{"compound": "monoclinic C2HgN2Se2", "space_group": "C2/m", "system": "0.5 GPa", "method": "DFT-LDA", "volume per atom [Å³/atom]": 18}